Within hybrid DFT (HSE06), cesium rhodium sulfide (CsRh5S8) (C2/m, No. 12) is found to have a calculated least direct gap of 1.74 eV. Ca2CuWO6 (P-1) was studied in r²SCANh, where its calculated least direct gap equals 2.81 eV, its density equals 6.06 g/cm³ and its energy above competing phases equals 32 meV/atom.